Computed values

wurtzite GaN (P63mc), Tc on Ga's site, charge +1, spin 1/2, about Cs symmetry, nucleus: Ga with 4 N at 1.94 to 1.98 Å, 3.26 Å from the atom with the most spin by HSE06 (remark: the isotropic part lacks core polarization) → isotropic hyperfine parameter a(⁶⁹Ga) 46.7 MHz, dipolar hyperfine coupling T(⁶⁹Ga) (A∥ = A_iso + 2T) 4.37 MHz